DFT results

At the r2SCAN ΔSCF on r2SCAN+rVV10 geometries level, a surface C atom (bonded to 3 H, and to C of the adsorbate; 0.1 Å below the adsorbate-free surface's top heavy atom) beside reacted acetylacetone (enol) (turned into C6H11O2 (with CH3 from the slab, on Si)) on a-SiO2 terminated by OSi(CH3)3 (2.1 nm⁻²) and OH (2.1 nm⁻²) (areal coverage of 0.69 per square nanometer) (remark: its lab check passed, but had no case like this; one small patch, and a learned potential made the glass; the surface is metastable, as it has a lower form; other products may be lower) shows a C 1s BE (vs. E_vac of the adsorbate-free surface, one-point calibration to experiment) of 289.44 eV.

According to r2SCAN ΔSCF on r2SCAN+rVV10 geometries, a C atom (in C2H5S; bonded to 3 H and C) of reacted EtSH (split into C2H5S (on Hf) and H (on O)) on bare amorphous HfO2 substrate (areal coverage of 0.84 per square nanometer) (remark: its lab check passed, but had no case like this; one small patch, and a learned potential made the glass; other products may be lower) has a C 1s BE (vs. E_vac of the adsorbate-free surface, one-point calibration to experiment) of 289.73 eV.